Computed values

r2SCAN with the RPA's correction run on rock salt LiBr, neutral vacancy on the Li sublattice (V_Li) finished: energy of a vacancy of Li with the RPA's correction = 4.87 eV